Computed values

Task: estimate the r2SCAN+rVV10 result for vacancy-compensated antipolar Pbca-HfO2 (3.12 cation% Y, 3.12 cation% Sc, 1.56% of O sites vacant) (stress-free, one quasi-random Hf30YScO63 cell).
Answer: V/N_cation 33.12 Å3

Task: estimate the r2SCAN+rVV10 result for the antipolar Pbca phase of Hf0.5Zr0.5O2 with Gd substituted on 6.25% of the cation sites and 1.56% of the O sites vacant for charge compensation (clamped to the polar phase's (111) plane at 0% biaxial strain, in its own lowest orientation, one quasi-random Hf15Zr15Gd2O63 cell).
Answer: V/N_cation 33.74 Å3 and (σxx + σyy)/2 with z along the plane normal, tensile positive 0.3 GPa

Task: estimate the r2SCAN+rVV10 result for wurtzite GaN with 4.17% Sr and 4.17% Hf on the cation sublattice (stress-free, one quasi-random Ga44Sr2Hf2N48 cell).
Answer: V/N_cation 23.52 Å3, c/a 1.617 and mean wurtzite u value 0.3786

Task: estimate the r2SCAN+rVV10 result for tetragonal P42/nmc Hf0.5Zr0.5O2 with Er substituting 6.25% of the cation sites and charge-compensating vacancies on 1.56% of the O sites (stress-free, one quasi-random Hf15Zr15Er2O63 cell).
Answer: V/N_cation 33.36 Å3